Calculated properties

formula; space group; case; functional; remark; net magnetic moment of the simulation cell (spin only) [μB]; largest atomic spin magnetic moment [μB]
tetragonal LiAg2NbSe4; P-42m, No. 111; neutral Nb vacancy, 32-atom simulation cell; DFT (PBEsol); doubtful; 0.197; 0.019
rhombohedral Na3InCl6; R3, No. 146; neutral native Cl interstitial, 30-atom simulation cell; TASK; -; 1; 0.440
tetragonal GaTaO4; I4_1md, No. 109; substitutional W on the Ta site, site fraction 1/8; SOGGA11; -; 0.995; 0.619
CuSeO4; C2/c; neutral Cu vacancy, 36-atom cell; DFT (PBEsol); -; 3; 0.531
monoclinic Mg2Zn2S3Se; Pm, No. 6; neutral Mg vacancy (next to 4 S), 32-atom simulation cell; r2SCAN+rVV10; -; 1.926; 0.279
cubic Be4CoAl; F-43m, No. 216; substitutional Ni on the Co site, site fraction 1/8; r2SCAN meta-GGA; -; 0.998; 0.162
tetragonal NiCr2Te4; I4_1/amd, No. 141; substitutional Mg on the Cr site, site fraction 1/8; HSE06 hybrid DFT; doubtful; 15.92; 3.240
trigonal Mg3Cd2ZnS6; P3m1, No. 156; substitutional Ga on the Zn site, site fraction 1/4; DFT-LDA; doubtful: the moment doesn't fit the electron count, so bands are partly filled on this k-mesh; 0.754; 0.173